{"compound": "NbCr(110) surface", "space_group": "Pm3̄m, No. 221", "system": "4.3 Å thick", "method": "DFT-LDA", "workfunction [eV]": 4.3}